Simulation summary

non-crystalline Ga-Zn oxide of metal composition Ga:Zn = 5:1, Ga atom (bonded to 5 O; 2.90 Å from the defect) at interstitial H (charge -1; as a hydroxyl; nearest metals Ga at 2.4 Å, Ga at 2.5 Å, Ga at 2.6 Å, Ga at 2.6 Å and Ga at 2.9 Å) / HSE06 on r2SCAN geometries (remark: such values missed their lab check; a learned potential made the glass; metals trap two of the electrons; includes a lasting rearrangement of the glass) / ⁷¹Ga quadrupole coupling C_Q (eQV_zz/h) 13.6 MHz